Computed values

When La2Zn3Ga5 intermetallic (space group #115) is calculated with PBEsol, the calculated band gap E_g is 0.00 eV.